compound; symmetry; case; method; result
monoclinic ordered NbW2.5Mo2.5; C2/m, no. 12; point defect V_Nb^0, supercell size: 36 atoms; MS-PBEl; DOS within ~0.4 eV of EF 0.545 states/eV per atom
NiAs-type AlP; P63/mmc; S substituting for P, 1 in 24; r²SCAN; DOS within ~0.4 eV of EF 0.087 states/eV per atom
MnPd2Au; P4/mmm; -; r²SCAN; "DOS within ~0.4 eV of EF 0.411 states/eV per atom; spin polarization near the Fermi level -8.22 %; largest on-site spin moment 4.313 μB"
Y8SiBi3Te4; R-3m; neutral Y-on-Te antisite (site 1 of 2), 32-atom cell; GGA-PBEsol; DOS within ~0.4 eV of EF 0.465 states/eV per atom